DFT results

Sc3CoSn (space group P6_3/mmc); r²SCAN; imaginary dielectric function ε_2 (interband only) at 3 eV: 18; imaginary dielectric function ε_2 (interband only) at 5 eV: 8.5
CaLa2P2 (space group P4/mbm); r2SCAN+rVV10; modulus of rigidity: 42.2 GPa; tensile modulus: 104 GPa; Poisson ratio (ν): 0.24; density ρ: 4.87 g/cm^3; K: 66.5 GPa; elastic anisotropy index Aᵁ: 0.05
Pb13O10Br6 (space group C2/c); r²SCAN; average Pb Bader charge: 1.27 e; average O Bader charge: -1.24 e; average Br Bader charge: -0.70 e
Mn2MoGa (space group P4/mmm); r²SCAN; mean atomic volume: 14.5 A^3/atom